DFT results

With HSE06@PBE, we obtain for a two-dimensional (2D) nanosheet of Pb₃GeSSe₂Te (remark: doubtful) an electron affinity χ of 3.3 eV.
With DFT (LDA), we obtain for a neutral Mg-on-Sc antisite in MgSc₂Ga₂ in P4/mbm, no. 127 (simulation box of 30 atoms) a density of states within about 0.4 eV of the Fermi energy of 0.663 states/eV per atom.
With rigid-ion Morse (force field), we obtain for the (112̄0) face of ordered Mg₀.₅Zn₀.₅O in P6̄m2, no. 187 (d_slab = 7.0 Å) a specific surface energy of 1.2 J/m².
With DFT (r2SCAN), we obtain for the (001) face of columbium (d_slab = 6.6 Å) a work function φ of 3.6 eV. In experiments on it, the work function is 4.02 eV (bcc, single crystal, (001) face).
Calculations on the (010) face of FeB-type titanium monosilicide in Pnma, no. 62 (d_slab = 3.6 Å) with DFT (r2SCAN) yield a specific surface energy of 2.0 J/m².
Calculations on a two-dimensional (2D) nanosheet of SnMoS₄ in Cm, no. 8 (number of layers: 2) with PBE+D3(BJ) yield a work function φ of 5.9 eV.
Calculations on the (0001) face of scandium sesquioxide in R3̄c, no. 167 (d_slab = 9.6 Å) with rigid-ion Morse (force field) yield a specific surface energy of 3.1 J/m².
Calculations on a two-dimensional (2D) nanosheet of BiSb₅Te₉ in Cm, no. 8 (number of layers: 2) with HSEsol yield an electron affinity χ of 4.4 eV.